Q: What does PBEsol ΔSCF on r²SCAN+rVV10 geometries give for a C atom (bonded to O and 3 C; C-O 1.44 Å, C-C 1.53 Å; one of 3 alike) of intact adsorbed Hf(OtBu)4 on clean Mo(110) surface (adsorbed at a surface density of 0.65 × 10¹⁴ per cm²) (remark: not checked against measurements)?
A: The core-level C 1s binding-energy shift (relative to C bonded to O and 3 C in gaseous Hf(OtBu)4, after adding the adsorbate-free surface's work function) is -0.28 eV.

Task: estimate the PBEsol ΔSCF on r²SCAN+rVV10 geometries result for a C atom (in C2H5; bonded to 3 H and C) of reacted ZnEt2 (split into C2H5Zn (on O) and C2H5 (on Zn)) on hydroxylated w-ZnO(0001) with a bridging OH coverage of 5.6 nm⁻² (adsorbed at a surface density of 0.92 × 10¹⁴ per cm²) (remark: not checked against measurements; the slab has an unscreened polarization field; other products may be lower).
Answer: C 1s BE shift relative to C bonded to 3 H and C in isolated gas-phase DEZ -2.68 eV

Q: What does r²SCAN ΔSCF on r²SCAN+rVV10 geometries give for a C atom (in C8H24N4Ta; bonded to 3 H and N; one of 8 alike) of the adsorbed product of the step O-H* + Ta(NMe2)5 → O-Ta(NMe2)4* + HNMe2 on hydroxylated monoclinic ZrO2(001), with 7.5 bridging OH per nm² (coverage 0.93 per nm²) (remark: not checked against measurements; the product may have lower forms)?
A: The shift of the C 1s binding energy relative to C bonded to 3 H and N in gaseous Ta(NMe2)5 is -0.37 eV, the initial-state part of the C 1s shift (relative to C bonded to 3 H and N in gaseous Ta(NMe2)5) is 0.63 eV and the final-state (screening) part of the C 1s shift (relative to C bonded to 3 H and N in gaseous Ta(NMe2)5) is -1.00 eV.

Q: What does PBEsol ΔSCF on r²SCAN+rVV10 geometries give for a C atom (in a molecule with no bond to the surface; bonded to 3 H and Si; one of 2 alike) of intact adsorbed SiMe2(NMe2)2 on amorphous Si3N4 with 4.3 NH2 and 4.3 NH per nm² (coverage 0.86 per nm²) (remark: not checked against measurements; one small patch, and a learned potential made the glass; the surface is metastable, as it has a lower form)?
A: The C 1s CLS (ref.: C bonded to 3 H and 1 Si in BDMADMS gas) is -0.61 eV.

Q: What does RPBE ΔSCF on r²SCAN+rVV10 geometries give for a C atom (bonded to 3 H and N; one of 6 alike) of intact adsorbed HfCp(NMe2)3 on TiSi2(001) (Strukturbericht C54, clean surface) (adsorbed at a surface density of 0.64 × 10¹⁴ per cm²) (remark: not checked against measurements; the thin slab distorts; the surface is metastable, as it has a lower form; partly dissociated, with a bond stretched by over 18%; at best metastable, as a reacted form is lower)?
A: The ΔBE(C 1s) vs. C bonded to 3 H and N in HfCp(NMe2)3(g) (adsorbate-free surface work function added) is -1.36 eV.

Q: What does all-electron r²SCAN ΔSCF on r²SCAN+rVV10 geometries give for a C atom (bonded to 4 C) of gaseous neopentane (isolated molecule)?
A: The C 1s binding energy shift relative to C bonded to 4 H in gas-phase CH4 is -0.17 eV.

Q: What does PBEsol ΔSCF on r²SCAN+rVV10 geometries give for a C atom (bonded to 3 H and C; one of 3 alike) of intact adsorbed (3-aminopropyl)triethoxysilane on amorphous SiO2 with 4.1 F per nm² (coverage 0.69 per nm²) (remark: not checked against measurements; one small patch, and a learned potential made the glass; the surface is metastable, as it has a lower form)?
A: The core-level C 1s binding-energy shift (relative to C bonded to 3 H and C in gaseous APTES) is 0.58 eV.

Task: estimate the r²SCAN ΔSCF on r²SCAN+rVV10 geometries result for a C atom (in C2H6In; bonded to 3 H and In; C-In 2.17 Å) of the adsorbed product of the step O-H* + InMe3 → O-InMe2* + CH4 on OH-terminated bixbyite Y2O3(111) with a bridging OH density of 3.1 nm⁻² (adsorbed at a surface density of 0.52 × 10¹⁴ per cm²) (remark: not checked against measurements; the product may have lower forms).
Answer: C 1s XPS chemical shift vs. gas-phase In(CH3)3 (C bonded to 3 H and In) -1.67 eV, ΔEIS(C 1s) relative to C bonded to 3 H and In in gaseous InMe3 -0.65 eV and screening contribution to the C 1s binding-energy shift relative to C bonded to 3 H and In in trimethylindium vapour -1.02 eV